* ZnAgLa (Imm2, No. 44): r2SCAN atomic volume 23.3 Å³ per atom